DFT results

Task: estimate the rev-vdW-DF2//r2SCAN+rVV10 result for SiH2/fluorinated α-Al2O3(0001) (15.3 bridging F nm⁻²) (molecularly adsorbed at 0.73 per nm²) (remark: not checked against measurements; at best metastable, as a reacted form is lower in r2SCAN+rVV10).
Answer: adsorption energy (negative if bound) -0.26 eV

Task: estimate the HSE06-D3//r2SCAN+rVV10 result for tricarbonyl(2,3-dimethylbutadiene)ruthenium adsorbed on Si(100)-(2×1), with one OH and one H on each dimer, and every OH on the same side of the row (coverage 0.85 per nm², intact) (remark: not checked against measurements).
Answer: adsorption energy (negative if bound) -0.73 eV

Q: What does HSE06-D3//r2SCAN+rVV10 give for GaI3 adsorbed on the α-cristobalite SiO2 (101) surface (4.9 single silanols nm⁻²) (molecularly adsorbed at 0.61 per nm²) (remark: the same calculation in r2SCAN+rVV10 missed its lab check; counts from the monomer, though the vapour can be largely dimers)?
A: The adsorption energy (negative if bound) is -1.34 eV.

Q: What does rev-vdW-DF2//r2SCAN+rVV10 give for N2 adsorbed on hydroxylated monoclinic HfO2(-111), with 2.3 terminal OH, 2.3 bridging OH and 2.3 H2O per nm² (coverage 0.76 per nm², intact) (remark: not checked against measurements)?
A: The adsorption energy (negative if bound) is -0.22 eV.

Task: estimate the optB88-vdW//rev-vdW-DF2 result for MoOCl3 adsorbed on Mo(321) (remark: the same calculation in rev-vdW-DF2 missed its lab check; some starts fell apart, so it may be short-lived).
Answer: adsorption energy (negative if bound) -6.35 eV and formation energy (against Mo(s), HCl(g), H2O(g) and H2(g)) -7.11 eV

Task: estimate the RPBE//rev-vdW-DF2 result for Rh(acac)3 adsorbed on Si-terminated MnP-type RhSi(011) (axes b < a < c) precovered with 2.5 N(CH3)2 per nm² (1.58 nm² cell, acac: acetylacetonate) (remark: the same calculation in rev-vdW-DF2 missed its lab check on clean surfaces).
Answer: adsorption energy (negative if bound) 0.71 eV